r2SCAN run on amorphous In-Ga oxide (In:Ga = 2:1), O atom (bonded to 2 In and 1 Ga; 2.47 Å from the defect) at an O vacancy with one H 4.4 Å away (charge +1; as H on metal; the missing O was bonded to 1 In and 2 Ga; the metals nearest to the vacant site are Ga at 2.1 Å, Ga at 2.5 Å, In at 2.7 Å, In at 3.1 Å and Ga at 3.2 Å) (remark: not checked against measurements; a learned potential made the glass; without the cell's charged background, about 0.2 eV higher per unit of positive charge; with the core hole its sign may differ) finished: initial-state O 1s core-level binding energy shift relative to the O average in the defect-free film = -0.12 eV, defect-induced initial-state shift in the O 1s binding energy of the same atom = 0.19 eV
r2SCAN run on amorphous In-Ga-Zn-O (In:Ga:Zn = 3:2:1), O atom (bonded to 2 In and 1 Zn; 3.96 Å from the defect) at an O vacancy holding one H (charge +1; as H on metal; the missing O was bonded to 1 In, 1 Ga and 2 Zn; nearest metals In at 2.0 Å, Zn at 2.1 Å, Zn at 2.3 Å, Ga at 2.5 Å and In at 3.6 Å) (remark: not checked against measurements; a learned potential made the glass; includes a lasting rearrangement of the glass; without the cell's charged background, about 0.2 eV higher per unit of positive charge; with the core hole its sign may differ) finished: initial-state O 1s core-level binding energy shift relative to the O average in the defect-free film = -0.14 eV, defect-induced initial-state shift in the O 1s binding energy of the same atom = -0.05 eV